{"formula": "Mn substituting for Ni at the coincidence interface of Si-terminated NiSi2(111) with O-terminated α-quartz SiO2(0001)", "case": "one solute atom per 0.88 nm², matched at 7:4 surface cells, rotated by 19.1°, SiO2 strained by 2.4% and 2.4%", "xc": "DFT-r2SCAN", "remark": "not checked against measurements; an idealized interface, with no sites tried inside the SiO2; the partner has distorted", "segregation energy at the most stable site, relative to a substitutional site in bulk NiSi2 (negative = favorable segregation) [eV]": 0.62}